DFT results

Compound  Space group  Case  Theory  Result
CsGdTeSe  P6_3mc  -  r²SCAN+rVV10  VB1–VB2 splitting in the spin channel of the VBM 0.00 eV
PbReO4Cl  C2/m  -  r²SCAN+rVV10 shifted to the HSE06 gap  energy at which direct absorption first reaches 1 per micrometre 4.11 eV; computed onset energy in excess of the band gap Eg 0.08 eV; energy at which direct absorption first reaches 10 per micrometre 4.28 eV; direct contribution to the absorption coefficient at 589 nm 0.00 per μm; ideal solar cell efficiency for a 0.5 μm thick absorber with direct absorption only 0.0 %
YZrAs  I4/mmm  -  r²SCAN  avg. Bader charge (Y) 1.48 e; avg. Bader charge (Zr) 0.58 e; avg. Bader charge (As) -2.06 e
lithium thallium titanium sulfide Li3TlTiS4  P-43m  -  r²SCAN+rVV10 shifted to the HSE06 gap  energy at which direct absorption first reaches 10 per micrometre 3.89 eV; direct contribution to the absorption coefficient at 589 nm 0.00 per μm; ideal solar cell efficiency for a 0.5 μm thick absorber with direct absorption only 0.9 %
Hf-Fe-Sn compound Hf6FeSn2  P-62m  119Sn Mössbauer spectroscopy  r²SCAN  isomeric shift of Sn referred to CaSnO3 or SnO2 1.67 mm/s; quadrupole splitting (QS) at the Sn site -1.33 mm/s; electric field gradient Vzz at Sn 16.1 ×10²¹ V/m²; EFG asymmetry parameter η at the Sn site 0.00
Ta-Re-Be compound TaRe3Be8  P3m1  -  r²SCAN  avg. Bader charge (Ta) 0.87 e; avg. Bader charge (Re) -3.03 e
lanthanum platinum oxide La6PtO12  R-3  -  r²SCAN  electric field gradient Vzz at La -20.8 ×10²¹ V/m²; EFG asymmetry parameter η at the La site 0.36; modulus of the lanthanum nuclear quadrupole coupling e²Qq/h 104 MHz; highest nuclear quadrupole resonance frequency of lanthanum 21.9 MHz
rubidium potassium tantalum selenide Rb2KTaSe4  I-42m  -  HSE06  computed band gap 2.88 eV
LaMg3Rh4  P4/mmm  -  r²SCAN  volume 16.7 Å³ per atom
Ba2Sb2O5  P2_1/c  -  r²SCAN  ΔHf -2.22 eV atom⁻¹
magnesium iridium zinc silicide MgIrZnSi  P-6m2  193Ir Mössbauer spectroscopy  r²SCAN  mean IS (vs. metallic Ir) 0.69 mm/s
cesium thallium tungsten sulfide Cs3TlW2S8  P-3m1  -  r²SCAN+rVV10  average atomic basin volume of cesium from Bader analysis 39.4 Å3; average atomic basin volume of thallium from Bader analysis 28.7 Å3; average atomic basin volume of tungsten from Bader analysis 15.3 Å3; average atomic basin volume of sulfur from Bader analysis 35.5 Å3
rubidium copper uranium selenide RbCuUSe3  Cmcm  -  r²SCAN+rVV10  effective mass of electrons along the crystallographic c axis 1.2 mₑ; electron m* (∥ a) 5.9 mₑ
Zr2Fe2Ni5  C2/m  -  r²SCAN  normalized volume derivative of the magnetic moment, (V/M)(dM/dV) 1.09; K 174 GPa
rubidium bismuth beryllium sulfide RbBiBeS3  P2_1/m  -  r²SCAN+rVV10  centre of gravity of the occupied S 3p states with respect to the top of the valence band -2.06 eV
Zr-Mn-Rh compound Zr2MnRh  P4/mmm  -  r²SCAN  normalized volume derivative of the magnetic moment, (V/M)(dM/dV) 1.35; K 115 GPa